Np1 Se3 in P21/m, no. 11, free-standing 2D crystal, 2 layers thick / rVV10+SOC / average DOS within approximately ±0.2 eV of the Fermi level: 0.694 states/eV per atom / highest spin moment of any atom: 2.981 Bohr magnetons / largest single-atom μ_orb (magnitude): 2.866 Bohr magnetons
Ni1 Se1 (1 0 1) in P42/mnm, no. 136, 9.3 Å thick layer / MS0 / average DOS within approximately ±0.2 eV of the Fermi level: 0.742 states/eV per atom
Ag1 Bi2 Pt1 (10-10) in P-3m1, no. 164, 11.5 Å thick layer / v2-sregTM / average DOS within approximately ±0.2 eV of the Fermi level: 0.424 states/eV per atom
Sc3RhGaAl2Sn2 in Amm2, (010) surface, 6.0 Å film / rev-vdW-DF2 (remark: doubtful) / average DOS within approximately ±0.2 eV of the Fermi level: 0.664 states/eV per atom
MAX-phase Ti2GaC / MGGAC / average DOS within approximately ±0.2 eV of the Fermi level: 0.338 states/eV per atom
MgZrSb in P4/nmm, (100) surface, 10.8 Å film / PBEsol / average DOS within approximately ±0.2 eV of the Fermi level: 0.507 states/eV per atom
SrPdSi in P213, (001) surface, 9.7 Å film / LDA / average DOS within approximately ±0.2 eV of the Fermi level: 0.604 states/eV per atom
Ag2 Ba1 Zn2 in I4/mmm, no. 139 / LDA / average DOS within approximately ±0.2 eV of the Fermi level: 0.449 states/eV per atom
Al1 Au4 (0 1 0) in Cmmm, no. 65, 19.5 Å thick layer / MS-B86bl / average DOS within approximately ±0.2 eV of the Fermi level: 0.304 states/eV per atom
Bi7 La3 in Cmmm, no. 65 / r2SCAN / average DOS within approximately ±0.2 eV of the Fermi level: 0.517 states/eV per atom
Al2 Au2 Zr1 (1 0 0) in P4/nmm, no. 129, 4.1 Å thick layer / r2SCAN / average DOS within approximately ±0.2 eV of the Fermi level: 0.704 states/eV per atom
Pt5 Ru1 in P4/mmm, no. 123 / PBEsol / average DOS within approximately ±0.2 eV of the Fermi level: 1.397 states/eV per atom / Hill shear modulus: 100.5 GPa / VRH-averaged elastic modulus E: 271.0 GPa / c11: 465.9 GPa / c12: 193.7 GPa / c13: 238.1 GPa